First-principles data

Bi2ZnSe4 in C2/m by HSE06 => calculated least direct gap 1.57 eV, calculated band gap with spin-orbit coupling 1.06 eV, calculated least direct gap with spin-orbit coupling 1.13 eV
IrMgNaH4 in P21/m by HSE06 => calculated least direct gap 2.60 eV, calculated band gap with spin-orbit coupling 1.65 eV, calculated least direct gap with spin-orbit coupling 2.47 eV